Computed values

(010)-oriented In$_{2}$GaP$_{2}$Sb surface (Cm), 4.2 Å slab by SCAN+rVV10 => ionization energy 5.35 eV
Ca$_{2}$LaYIr$_{2}$Zn$_{2}$ (C2) by DFT (r2SCAN) => computed band gap 0.00 eV
(001)-oriented Ba$_{2}$NbN$_{3}$ surface (C2/c), 6.6 Å slab by DFT-PBEsol => electron affinity 1.68 eV
La$_{2}$Cd$_{2}$PSbO$_{2}$ (P4mm) by r2SCAN+D4 => computed widest gap near the Fermi level 1.214 eV, computed gap between filled and empty levels 1.214 eV
(100)-oriented BaCrO$_{4}$ surface (I4$_{1}$/amd), 3.9 Å slab by hybrid DFT (HSE06) => ionization energy 7.78 eV
IrCoPbO$_{6}$ (P312), neutral O interstitial ($\mathrm{O_{i}}$), cell size N$_{atoms}$ = 27 by DFT (LDA) (remark: doubtful: the cells may be in different spin or electronic states, so their differences needn't come from the stated change) => net spin moment of the cell 0.699 μB
(110)-oriented CsRb$_{4}$Br$_{5}$ surface (I4/mmm), 13.9 Å slab by HISS+SOC => ionization energy 6.79 eV
(110)-oriented Mg$_{2}$HfZn$_{3}$ surface (P4/mmm), 8.9 Å slab by hybrid DFT (HSE06) => work function 3.87 eV
(110)-oriented La$_{4}$As$_{2}$TeS surface (Imma), 15.3 Å slab by hybrid DFT (HSE06) (remark: doubtful: it includes the strain energy of another functional's geometry) => surface energy 0.54 J/m2
(100)-oriented RbNa$_{2}$NiO$_{2}$ surface (I4/mmm), 6.9 Å slab by hybrid DFT (HSE06) => net magnetic moment 0.17 μB/atom
Mg$_{2}$YNi, thin film exposing the (001) face, film thickness ~12 Å, plane indexed on the ordered lattice, Cd replacing the outermost Mg atoms by hybrid DFT (HSE06) => work function 3.69 eV
PbZrF$_{6}$, thin film exposing the (110) face, thickness ≈ 9 Å, Cl substituted for the outermost F by HSE03 => electron affinity 3.28 eV
MgNiSi (P4/nmm), Cu substituting for Ni, 1 in 8 by r2SCAN+rVV10 => density of states within about 0.4 eV of the Fermi level 0.462 states/eV per atom
ScZrTi2P2 (I4mm), B substituting for P (next to 4 Sc, 4 Ti and 1 Zr), 1 in 10 by hybrid DFT (HSE06) => density of states within about 0.4 eV of the Fermi level 0.583 states/eV per atom
NaZn$_{2}$GaO$_{4}$ (I$\bar{4}$2m) by DFT-PBEsol => formation energy -1.68 eV/atom
Hf$_{2}$PdAg$_{3}$ (P4mm), Au replacing Pd ($\mathrm{Au_{Pd}}$), substituted fraction x = 1/4 by DFT-PBEsol => lattice constant a 3.486 Å, lattice constant c 8.721 Å, mean distance from the doped site to its 10 nearest neighbours 2.868 Å, change in volume per atom 0.590 %
Ir$_{3}$Sn$_{4}$, thin film exposing the (10$\bar{1}$1) face, with a thickness of about 7 Å by DFT-PBEsol (remark: doubtful) => density of states within about 0.2 eV of the Fermi level 0.453 states/eV per atom
SbAt$_{3}$ (R$\bar{3}$), 2D slab, 3L by DFT (LDA) => mean electron effective mass 0.18 m_e
Sr$_{3}$V$_{2}$O$_{8}$ (R$\bar{3}$m), Lu replacing Sr ($\mathrm{Lu_{Sr}}$) (10-fold site), substituted fraction x = 1/6 by hybrid DFT (HSE06) => computed widest gap near the Fermi level 3.703 eV, computed gap between filled and empty levels 0.000 eV, net spin moment of the cell 1 μB, largest spin moment on one atom 0.961 μB; vs experimental value: undoped Sr3V2O8 (rhombohedral, R-3m): optical gap = 3.85 eV (fundamental absorption boundary, optical absorption)
(001)-oriented LaCrF$_{6}$ surface (Fm$\bar{3}$m), 8.4 Å slab by PBEsol+U => electron affinity 4.50 eV
SrMg$_{8}$Zn$_{4}$ (C2/m) by DFT (r2SCAN) => lattice constant a 11.30 Å, lattice constant b 9.802 Å, lattice constant c 5.621 Å
Ti2C (P-3m1), (11-20) surface, 9.1 Å film by DFT (r2SCAN) => mean distance to the nearest neighbour 2.053 Å, distance between the film's outermost nuclei 7.476 Å, shortest distance between two atoms 1.972 Å
(10$\bar{1}$0)-oriented Hf$_{6}$GaBi$_{2}$ surface (P$\bar{6}$2m), 19.7 Å slab by DFT (r2SCAN) => density of states within about 0.2 eV of the Fermi level 0.667 states/eV per atom
Rb$_{2}$AsP$_{2}$ (Fmmm), neutral As vacancy ($\mathrm{V_{As}}$), 30-atom supercell, referenced to the pure elements by r2SCAN+D4 => formation energy 1.73 eV
Sc$_{2}$ZrGa$_{9}$ (P4/mmm), neutral C at an interstitial site ($\mathrm{C_{i}}$), cell size N$_{atoms}$ = 48 by SG4 => density of states within about 0.4 eV of the Fermi level 0.358 states/eV per atom
(110)-oriented SrMoF$_{6}$ surface (I4/m), 13.0 Å slab by DFT-PBEsol => net magnetic moment 0.25 μB/atom
Zr$_{3}$GeO$_{8}$ (I$\bar{4}$2m), La replacing Zr ($\mathrm{La_{Zr}}$) (8-fold site), substituted fraction x = 1/12 by hybrid DFT (HSE06) (remark: doubtful: the run may have ended in a false, metastable or unconverged electronic or spin state) => computed widest gap near the Fermi level 5.638 eV, computed gap between filled and empty levels 0.000 eV
CuGa$_{4}$Al (I4/mcm), In replacing Ga ($\mathrm{In_{Ga}}$), 6.25% In substitution by DFT (r2SCAN) => lattice constant a 6.310 Å, lattice constant c 10.09 Å, mean distance from the doped site to its 9 nearest neighbours 2.873 Å, change in volume per atom 2.071 %
BaSn$_{2}$O$_{3}$ (Imma) by SevenNet-0+D3(BJ) (machine-learned potential) (remark: doubtful: it relaxed to a cell whose proportions differ from the given one's by over 8%) => formation energy -1.89 eV/atom
ZrTe$_{3}$ (P2$_{1}$/m) by HSE06+D3(BJ) => density of states within about 0.4 eV of the Fermi level 0.221 states/eV per atom
UCuPO (P4/nmm), (100) surface, 3.7 Å film by hybrid DFT (HSE06) (remark: doubtful) => computed band gap 0.75 eV
Co$_{2}$HfCSi (Cmcm), neutral O at an interstitial site ($\mathrm{O_{i}}$), cell size N$_{atoms}$ = 30 by DFT (r2SCAN) => largest shift of a host atom 0.302 Å